Simulation summary

Task: estimate the DFT (r2SCAN) result for IrCuZn3 [C2/m].
Answer: absorption of a small sphere in water (400 to 700 nm) 18 μm²/μm³ and absorption of a small sphere in water (700 to 1350 nm) 5.1 μm²/μm³

Q: What does r2SCAN+rVV10 give for La5Sb4S [Immm]?
A: The absorption of a small sphere in water (400 to 700 nm) is 12 μm²/μm³ and the absorption of a small sphere in water (700 to 1350 nm) is 3.7 μm²/μm³.

Q: What does DFT (r2SCAN) give for Nb3Pt4Al2 [C2/m]?
A: The absorption of a small sphere in water (400 to 700 nm) is 11 μm²/μm³ and the absorption of a small sphere in water (700 to 1350 nm) is 3.3 μm²/μm³.

Task: estimate the DFT (r2SCAN) result for Sc2NiCu [P4/mmm].
Answer: absorption of a small sphere in water (400 to 700 nm) 23 μm²/μm³ and absorption of a small sphere in water (700 to 1350 nm) 10 μm²/μm³

Q: What does DFT (r2SCAN) give for monoclinic WP2?
A: The absorption of a small sphere in water (400 to 700 nm) is 6.9 μm²/μm³ and the absorption of a small sphere in water (700 to 1350 nm) is 4.6 μm²/μm³.

Task: estimate the DFT (r2SCAN) result for PtCuZn [Imm2].
Answer: absorption of a small sphere in water (400 to 700 nm) 20 μm²/μm³ and absorption of a small sphere in water (700 to 1350 nm) 4.9 μm²/μm³

Q: What does DFT (r2SCAN) give for Y2Ir3Si [P63/mmc]?
A: The absorption of a small sphere in water (400 to 700 nm) is 12 μm²/μm³ and the absorption of a small sphere in water (700 to 1350 nm) is 5.0 μm²/μm³.

Q: What does DFT (r2SCAN) give for La3Ir2B2N3 [I4/mmm]?
A: The absorption of a small sphere in water (400 to 700 nm) is 13 μm²/μm³ and the absorption of a small sphere in water (700 to 1350 nm) is 7.1 μm²/μm³.

Q: What does DFT (r2SCAN) give for La3Ni2B2N3 [I4/mmm]?
A: The absorption of a small sphere in water (400 to 700 nm) is 15 μm²/μm³ and the absorption of a small sphere in water (700 to 1350 nm) is 16 μm²/μm³.

Q: What does DFT (r2SCAN) give for Ni8PtSi4B2 [I-42m]?
A: The absorption of a small sphere in water (400 to 700 nm) is 15 μm²/μm³ and the absorption of a small sphere in water (700 to 1350 nm) is 5.3 μm²/μm³.

Task: estimate the DFT (r2SCAN) result for Sr3Ni2In3 [C2/m].
Answer: absorption of a small sphere in water (400 to 700 nm) 28 μm²/μm³ and absorption of a small sphere in water (700 to 1350 nm) 6.6 μm²/μm³

Task: estimate the DFT (r2SCAN) result for Rh5Ga4Sn [P4/mmm].
Answer: absorption of a small sphere in water (400 to 700 nm) 16 μm²/μm³ and absorption of a small sphere in water (700 to 1350 nm) 6.4 μm²/μm³

Task: estimate the DFT (r2SCAN) result for Y3ScPd4 [Pmmm].
Answer: absorption of a small sphere in water (400 to 700 nm) 33 μm²/μm³ and absorption of a small sphere in water (700 to 1350 nm) 7.4 μm²/μm³

Task: estimate the DFT (r2SCAN) result for ordered ScSe0.2S0.8 [Immm].
Answer: absorption of a small sphere in water (400 to 700 nm) 54 μm²/μm³ and absorption of a small sphere in water (700 to 1350 nm) 4.4 μm²/μm³

Task: estimate the DFT (r2SCAN) result for Ca2Ir4Ge3Si [P-4m2].
Answer: absorption of a small sphere in water (400 to 700 nm) 20 μm²/μm³ and absorption of a small sphere in water (700 to 1350 nm) 5.6 μm²/μm³

Task: estimate the DFT (r2SCAN) result for Mg8RhSn2 [Immm].
Answer: absorption of a small sphere in water (400 to 700 nm) 9.8 μm²/μm³ and absorption of a small sphere in water (700 to 1350 nm) 3.9 μm²/μm³